{"formula": "Ir7Ga intermetallic", "sg": "Fm-3m", "case": "neutral carbon interstitial defect, simulation box of 32 atoms", "xc": "r2SCAN+rVV10", "electronic density of states near the Fermi level (within about 0.4 eV) [states/eV per atom]": 0.754}
{"formula": "AuCuAgIn4", "sg": "P1", "xc": "MACE-MPA-0 (machine-learned potential)", "mixing energy relative to AuAg2In4 and AuCu2In4 in the C2/m structure [meV per atom]": 14.32}
{"formula": "TiTaSn4", "sg": "I4/mcm", "case": "Zr substituting for Ta, 1 in 4", "xc": "rev-vdW-DF2", "electronic density of states near the Fermi level (within about 0.4 eV) [states/eV per atom]": 0.740}
{"formula": "NdZnAsO (100) surface", "sg": "P4/nmm", "case": "film thickness 4.0 Å", "xc": "DFT-r2SCAN", "remark": "doubtful: it includes the strain energy of another functional's geometry", "surface energy γ [J/m2]": 0.56}
{"formula": "Ba2Pd6GeAs (11-20) surface", "sg": "R-3m", "case": "film thickness 10.0 Å", "xc": "DFT-HSE06", "work function φ [eV]": 3.76}
{"formula": "cesium magnesium phosphide Cs4MgP2", "sg": "R-3m", "xc": "MN15-L", "calculated energy gap [eV]": 0.20}
{"formula": "NbNiB2", "sg": "Pnma", "xc": "SCAN+rVV10", "remark": "doubtful: the average over energy may be far from the value at the Fermi level itself, and can even change the other way", "electronic density of states near the Fermi level (within about 0.4 eV) [states/eV per atom]": 0.361}
{"formula": "La2Rh4InSn3", "sg": "P-4m2", "case": "neutral In-on-Sn antisite (5-fold site), 30-atom cell, from the pure elements", "xc": "DFT-r2SCAN", "formation energy [eV]": 0.57}
{"formula": "Ag2Cu2In intermetallic", "sg": "R-3m", "case": "(10-11) surface plane, film thickness 7.5 Å", "xc": "DFT (LDA)", "remark": "doubtful", "electronic density of states near the Fermi level (within about 0.2 eV) [states/eV per atom]": 0.343}
{"formula": "Ba3Au9Sn2 intermetallic", "sg": "C2/m", "xc": "DFT-PBEsol", "electronic density of states near the Fermi level (within about 0.4 eV) [states/eV per atom]": 0.358}
{"formula": "InAl3P3As", "sg": "R3m", "case": "neutral indium-on-phosphorus antisite (next to 1 Al and 3 In), simulation box of 32 atoms", "xc": "DFT-HSE06", "calculated E_LUMO − E_HOMO [eV]": 0.000}
{"formula": "zirconium nickel silicide Zr3Ni4Si2", "sg": "P-62m", "xc": "DFT-PBEsol", "elastic modulus C33 [GPa]": 218.9, "elastic modulus C44 [GPa]": 110.1, "ν (Hill average)": 0.321, "longitudinal acoustic velocity (polycrystalline average) [km s⁻¹]": 6.106, "polycrystalline transverse sound velocity [km s⁻¹]": 3.133, "θD from elastic constants [K]": 428.8}
{"formula": "vanadium telluride VTe3", "sg": "P21/m", "case": "2D form, number of layers: 2", "xc": "vdW-DF-C09", "calculated energy gap [eV]": 0.00}
{"formula": "Au2BrI", "sg": "P42cm", "xc": "optB88-vdW", "enthalpy of formation [eV atom⁻¹]": -0.21}
{"formula": "Nb2Pt2S4TeSe3", "sg": "P1", "xc": "PET-OMAD-S (machine-learned potential)", "remark": "doubtful: it includes the strain energy of another functional's geometry", "enthalpy of formation [eV atom⁻¹]": -0.62}
{"formula": "Co3GaAl2", "sg": "P4/mmm", "xc": "MACE-MPA-0 (machine-learned potential)", "frequency of the lowest Γ-point optical mode (negative values denote imaginary frequencies) [cm-1]": 139.4}